Computed values

- Mg3Ni2Cu in Cmmm, no. 65: PET-OMat-S (machine-learned potential) atomic volume 14 Å3/atom